Calculated properties

[PBEsol] Nb6IrSn (space group Pm-3): DOS near EF (about ±0.2 eV) = 1.133 states/eV per atom, G_VRH = 84.74 GPa, VRH Young's modulus = 223.2 GPa, elastic constant C11 = 363.3 GPa, elastic constant C12 = 123.2 GPa, elastic constant C44 = 66.92 GPa
[PET-OMat-S (machine-learned potential)] RuZn2Al6 (space group P-62m): elastic constant C44 = 17.36 GPa, νH = 0.342, longitudinal wave velocity of the polycrystalline aggregate = 5.444 km/s, transverse elastic wave velocity in the polycrystal = 2.666 km/s, Debye temperature from elastic constants = 356.6 K